First-principles data

Formula, Space group, Case, Theory, Remark, Defect formation enthalpy ΔH_f [eV]
BaPtZn, P63/mmc, "neutral Ba vacancy, 24-atom cell, from the pure elements", r2SCAN, -, 3.04
Na2K3RbAs2, P3m1, "neutral Na monovacancy (site 1 of 2), 32-atom cell, from the pure elements", HSE06, doubtful: it includes the strain energy of another functional's geometry, 1.37
Ga5As3Sb2, I-4m2, "neutral Ga-on-As antisite (site 1 of 2), 30-atom cell, from the pure elements", optB86b-vdW, doubtful: it includes the strain energy of another functional's geometry, 1.57
Ti3GaN2, P63/mmc, "neutral B interstitial, 48-atom cell, from the pure elements", r2SCAN+rVV10, -, 1.25
RhNi3Ge4, Pm, "neutral Ni vacancy (site 1 of 3), 32-atom cell, from the pure elements", r2SCAN+rVV10, -, 1.52
Cu5ZrSc4, P4/mmm, "neutral Zr monovacancy, 40-atom cell, from the pure elements", r2SCAN, -, 2.14
SrPtAl2, R-3m, "neutral Sr vacancy, 32-atom cell, from the pure elements", HSE06, doubtful: it includes the strain energy of another functional's geometry, 1.74
ordered Ag3Ga0.5Al0.5, P4/mmm, "neutral interstitial O, 32-atom cell, from the pure elements", N12, doubtful: it includes the strain energy of another functional's geometry, -1.30
ZnCdMg6O8, C2/m, "neutral O monovacancy (site 2 of 4), 32-atom cell, from the pure elements", SevenNet-l3i5 (machine-learned potential), -, 4.51
Ti2La5O12, C2/m, "neutral La monovacancy (site 2 of 3), 38-atom cell, from the pure elements", HSE06, doubtful: it includes the strain energy of another functional's geometry, 16.81
BaHSI, P63mc, "neutral interstitial O, 32-atom cell, from the pure elements", LAK, doubtful: it includes the strain energy of another functional's geometry, -1.14
CoRuMgSi, F-43m, "neutral Ru-on-Co antisite defect, 32-atom cell, from the pure elements", PBEsol, -, 0.20
MoTaTi2Si4, Pmm2, "neutral Mo-on-Ti antisite defect (next to 4 Mo, 6 Si and 2 Ti), 32-atom cell, from the pure elements", r2SCAN, -, 1.01
Al3Ga3As4Sb2, P3m1, "neutral As-on-Sb antisite defect (next to 3 Al and 1 Ga), 48-atom cell, from the pure elements", MACE-MPA-0 (machine-learned potential), -, -0.70
YPd2Sn, P63/mmc, "neutral Sn-on-Y antisite, 32-atom cell, from the pure elements", r2SCAN+SOC, doubtful: it includes the strain energy of another functional's geometry, 2.13
GeSi13, Imm2, "neutral Si monovacancy (site 5 of 7), 70-atom cell, Ge-rich", r2SCAN+rVV10, -, 3.74
MgZnSiO4, C2/m, "neutral Mg vacancy (site 1 of 2), 28-atom cell, from the pure elements", r2SCAN+D3(BJ), -, 9.03
GaNi2La2, Cmmm, "neutral La monovacancy, 30-atom cell, from the pure elements", rev-vdW-DF2, doubtful: it includes the strain energy of another functional's geometry, 3.26
Y3AgIn5, P31m, "neutral H interstitial, 27-atom cell, from the pure elements", TM, doubtful: it includes the strain energy of another functional's geometry, -0.12
Rh3V, P63/mmc, "neutral Rh-on-vanadium antisite defect, 24-atom cell, V-rich", r2SCAN+SOC, -, 2.33
Cu2Co3, Cm, "neutral Co monovacancy (site 6 of 6), 30-atom cell, Cu-rich", BEEF-vdW, doubtful: it includes the strain energy of another functional's geometry, 1.34
ordered CdS0.875Se0.125, P3m1, "neutral S monovacancy (site 5 of 7), 48-atom cell, from the pure elements", r2SCAN, doubtful: two programs disagree under PBEsol, 3.05
Ga3P2As, C2/m, "neutral P vacancy (next to 1 As and 3 Ga), 36-atom cell, from the pure elements", MS0, doubtful: it includes the strain energy of another functional's geometry, 2.75
PtRb2H4, P42/mnm, "neutral Rb monovacancy, 56-atom cell, from the pure elements", MACE-MPA-0 (machine-learned potential), -, 1.83
Ru2MgGe2, P4/mbm, "neutral Ru-on-Mg antisite defect, 30-atom cell, from the pure elements", r2SCAN, -, 0.60
ordered Zr0.75Ti0.25As, P3m1, "neutral Zr monovacancy (site 2 of 3), 32-atom cell, from the pure elements", r2SCAN+D3(BJ), doubtful, 3.18
Pd5Si, Cmcm, "neutral interstitial O, 36-atom cell, Pd-rich", r2SCAN, -, 0.60
alpha-NiK3O2, -, "neutral O monovacancy, 24-atom cell, from the pure elements", r2SCAN, -, 4.94
Ag5Sr, F-43m, "neutral interstitial O, 24-atom cell, Ag-rich", LDA, doubtful: it includes the strain energy of another functional's geometry, -2.51
Ba8Rh3Ag, R-3m, "neutral Ba vacancy (next to 1 Ag and 2 Rh), 24-atom cell, from the pure elements", PBEsol, -, 1.28
Ir5Ta3, Cmmm, "neutral Ir-on-Ta antisite defect (next to 10 Ir and 2 Ta), 32-atom cell, Ir-rich", r2SCAN, -, -0.66
In2Ti5Sb, I4/mmm, "neutral Sb monovacancy, 32-atom cell, from the pure elements", r2SCAN, -, 5.19